Calculated properties

Within r²SCAN, 14H-SiC (space group P3m1) is found to have a largest phonon frequency in the Brillouin zone of 978 cm⁻¹, a highest Γ-point LO phonon wavenumber of 978 cm⁻¹, an average phonon frequency of 602 cm⁻¹, a Debye temperature ΘD based on the mean phonon frequency ⟨ω⟩ of 1156 K, a width of the widest forbidden frequency range between phonon bands of 110 cm⁻¹ and a vibrational zero-point energy of 112.0 meV atom⁻¹. When SiC (3C, F-43m) is measured, the zone-centre LO phonon is 972 cm⁻¹ (bulk value) and the Debye temperature is 1200 K.
ordered MgTe0.5Se0.5 (space group R3m) was studied in r2SCAN+rVV10, where its largest phonon frequency in the Brillouin zone equals 329 cm⁻¹, its highest Γ-point LO phonon wavenumber equals 329 cm⁻¹, its average phonon frequency equals 175 cm⁻¹, its Debye temperature ΘD based on the mean phonon frequency ⟨ω⟩ equals 335 K, its width of the widest forbidden frequency range between phonon bands equals 81 cm⁻¹ and its vibrational zero-point energy equals 32.5 meV atom⁻¹.
SrCd2As2 (space group P-3m1) was studied in r2SCAN+rVV10, where its largest phonon frequency in the Brillouin zone equals 204 cm⁻¹, its highest Γ-point LO phonon wavenumber equals 204 cm⁻¹, its average phonon frequency equals 120 cm⁻¹, its Debye temperature ΘD based on the mean phonon frequency ⟨ω⟩ equals 230 K, its width of the widest forbidden frequency range between phonon bands equals 0 cm⁻¹ and its vibrational zero-point energy equals 22.3 meV atom⁻¹.
cubic SrF2 was studied in r²SCAN, where its largest phonon frequency in the Brillouin zone equals 388 cm⁻¹, its highest Γ-point LO phonon wavenumber equals 388 cm⁻¹, its average phonon frequency equals 217 cm⁻¹, its Debye temperature ΘD based on the mean phonon frequency ⟨ω⟩ equals 416 K, its width of the widest forbidden frequency range between phonon bands equals 9 cm⁻¹ and its vibrational zero-point energy equals 40.3 meV atom⁻¹. Experimentally, it has a zone-centre LO phonon of 366 cm⁻¹ (fluorite) and a Debye temperature of 374.7 K (fluorite, 298 K, from elastic constants, Hill average of single-crystal constants, ultrasonic pulse).
Ag2CrF8 (space group P-1) was studied in r²SCAN (remark: has imaginary modes; may be too low, without LO-TO splitting), where its largest phonon frequency in the Brillouin zone equals 666 cm⁻¹.
Cs2LiPO4 (space group Cmc21) was studied in r²SCAN, where its largest phonon frequency in the Brillouin zone equals 1065 cm⁻¹, its highest Γ-point LO phonon wavenumber equals 1065 cm⁻¹, its average phonon frequency equals 377 cm⁻¹, its Debye temperature ΘD based on the mean phonon frequency ⟨ω⟩ equals 723 K, its width of the widest forbidden frequency range between phonon bands equals 315 cm⁻¹ and its vibrational zero-point energy equals 70.1 meV atom⁻¹.
Within r2SCAN+rVV10, ordered CaTe0.2Se0.8 (space group I4/m) is found to have a largest phonon frequency in the Brillouin zone of 270 cm⁻¹, a highest Γ-point LO phonon wavenumber of 270 cm⁻¹, an average phonon frequency of 147 cm⁻¹, a Debye temperature ΘD based on the mean phonon frequency ⟨ω⟩ of 283 K, a width of the widest forbidden frequency range between phonon bands of 0 cm⁻¹ and a vibrational zero-point energy of 27.4 meV atom⁻¹.
ZnGa2Se3S (space group P1) was studied in r²SCAN, where its largest phonon frequency in the Brillouin zone equals 361 cm⁻¹, its highest Γ-point LO phonon wavenumber equals 361 cm⁻¹, its average phonon frequency equals 176 cm⁻¹, its Debye temperature ΘD based on the mean phonon frequency ⟨ω⟩ equals 337 K, its width of the widest forbidden frequency range between phonon bands equals 38 cm⁻¹ and its vibrational zero-point energy equals 32.7 meV atom⁻¹.